{"formula": "B2S2Te", "sg": "I41md", "case": "at 3 GPa", "xc": "PBEsol", "volume [Å³ per atom]": 15.8}